First-principles data

r2SCAN+rVV10 run on cluster of 2 Ni atoms on the bare monoclinic HfO₂(1̄11) surface, putative global minimum, unreacted with the surface (remark: this method missed its lab check) finished: energy per atom relative to the bulk metal = 1.94 eV, binding energy per atom against free atoms (positive if bound) = 2.91 eV
transition-state theory on r2SCAN+rVV10 run on H-terminated Si(100)-(2×1), one H per surface dimer atom, dicarbonyl(methylcyclopentadienyl)(nitrosyl)molybdenum adsorbed, lateral cell area 1.18 nm², under 10 Pa of gas (remark: not checked against measurements) finished: log10 of the equilibrium fractional coverage by the intact molecule, ignoring reactions (250 °C) = -9.1